monoclinic Au<sub>2</sub>ClF<sub>3</sub> (space group C2, monoclinic) | rVV10 | volume: 18 Å³/atom